Within PET-OMat-S (machine-learned potential), Li4Al2GaBSe8 in C2 is found to have an enthalpy of formation of -0.9 eV per atom.
Ca$_{2}$GaZn$_{7}$ in P$\bar{4}$m2, no. 115 was studied in HSE, where its enthalpy of formation equals -0.2 eV per atom.
triniobium germanide in Cmcm, no. 63 was studied in BEEF-vdW (remark: doubtful: it includes the strain energy of another functional's geometry), where its enthalpy of formation equals -0.2 eV per atom.
Within MACE-MPA-0 (machine-learned potential), yttrium orthoscandate in Pmn2$_{1}$, no. 31 is found to have an enthalpy of formation of -3.5 eV per atom.
Within PET-OMat-S (machine-learned potential), B$_{3}$FeRu$_{2}$ in R32, no. 155 is found to have an enthalpy of formation of -0.2 eV per atom.
Within vdW-DF2, MoPd2Si3 in Pmc21 (remark: doubtful: it includes the strain energy of another functional's geometry) is found to have an enthalpy of formation of -0.2 eV per atom.
Al$_{3}$CuRh$_{2}$ in P4/mmm, no. 123 was studied in vdW-DF-cx (remark: doubtful: it includes the strain energy of another functional's geometry), where its enthalpy of formation equals -0.8 eV per atom.
Within HSE, Ge$_{4}$Sn in I4$_{1}$/a, no. 88 (remark: doubtful: it includes the strain energy of another functional's geometry) is found to have an enthalpy of formation of 0.0 eV per atom.
Within PET-OMat-S (machine-learned potential), Cd$_{4}$Se$_{7}$TeZn$_{4}$ in P3m1, no. 156 is found to have an enthalpy of formation of -0.6 eV per atom.
CuInSnSe4 in Imma was studied in mBEEF (remark: doubtful: it includes the strain energy of another functional's geometry), where its enthalpy of formation equals -0.4 eV per atom.
Within r2SCAN+rVV10, AlLa$_{2}$Pt in R3m, no. 160 is found to have an enthalpy of formation of -0.8 eV per atom.
CdHg2Te3 in F222 was studied in HSE (remark: doubtful: it includes the strain energy of another functional's geometry), where its enthalpy of formation equals -0.1 eV per atom.
MoNb$_{3}$Ta in P$\bar{1}$, no. 2 was studied in MACE-MPA-0 (machine-learned potential), where its enthalpy of formation equals -0.1 eV per atom.
SrFe2O6 in P-31m was studied in r²SCAN (remark: not the ground state), where its enthalpy of formation equals -1.7 eV per atom.
Within r²SCAN, SrSiAs2 in I-42d is found to have an enthalpy of formation of -0.8 eV per atom.
Within HSE, C$_{2}$CuNiS$_{4}$Sb$_{4}$ in Cm, no. 8 is found to have an enthalpy of formation of 0.5 eV per atom.
K$_{2}$MgSSe$_{3}$Zr in Pm, no. 6 was studied in LDA (remark: doubtful: it includes the strain energy of another functional's geometry), where its enthalpy of formation equals -1.4 eV per atom.
Se$_{8}$Sn$_{3}$Zr in P2/m, no. 10 was studied in LDA (remark: doubtful: it includes the strain energy of another functional's geometry), where its enthalpy of formation equals -0.5 eV per atom.
Within PET-OMAD-S (machine-learned potential), Ge$_{2}$WZr$_{2}$ in P4/mbm, no. 127 is found to have an enthalpy of formation of -0.7 eV per atom.
GeLaNPd in P4/nmm, no. 129 was studied in vdW-DF-cx (remark: doubtful: it includes the strain energy of another functional's geometry), where its enthalpy of formation equals -1.0 eV per atom.
Within rev-vdW-DF2, AgF$_{12}$NbTa in P1, no. 1 is found to have an enthalpy of formation of -2.8 eV per atom.
Within LDA+SOC, a freestanding sheet of Bi$_{2}$InSe$_{4}$ in R$\bar{3}$m, no. 166 (1 layer) is found to have an enthalpy of formation of -0.3 eV per atom.
BrCl$_{4}$InK$_{4}$ in Cm, no. 8 was studied in r²SCAN, where its enthalpy of formation equals -1.9 eV per atom.
Within LDA, TiRuTaVO8 in Imm2 (remark: doubtful: it includes the strain energy of another functional's geometry) is found to have an enthalpy of formation of -2.8 eV per atom.
AcN$_{4}$VZn$_{2}$ in I$\bar{4}$2m, no. 121 was studied in r2SCAN+SOC (remark: doubtful: it includes the strain energy of another functional's geometry), where its enthalpy of formation equals -0.8 eV per atom.
Within GGA-PBEsol, Ag$_{3}$Au$_{3}$GaIn$_{2}$Y$_{3}$ in Imm2, no. 44 is found to have an enthalpy of formation of -0.6 eV per atom.
Within N12, C$_{2}$NbTa in R3m, no. 160 (remark: doubtful: it includes the strain energy of another functional's geometry) is found to have an enthalpy of formation of -0.6 eV per atom.
Within GGA-PBEsol, Cu$_{2}$HfSe$_{3}$ in C2/m, no. 12 is found to have an enthalpy of formation of -0.7 eV per atom.
Within r2SCAN+rVV10, AlBa$_{2}$OSr in P4/mmm, no. 123 is found to have an enthalpy of formation of -1.3 eV per atom.
Al$_{4}$CoNi$_{2}$ in C2/m, no. 12 was studied in SOGGA (remark: doubtful: it includes the strain energy of another functional's geometry), where its enthalpy of formation equals -0.5 eV per atom.
Ge$_{3}$MgSr in Cmcm, no. 63 was studied in HSE (remark: doubtful: it includes the strain energy of another functional's geometry), where its enthalpy of formation equals -0.3 eV per atom.
Within r²SCAN, Cs$_{2}$Fe$_{4}$P$_{3}$Sb in Amm2, no. 38 is found to have an enthalpy of formation of -0.2 eV per atom.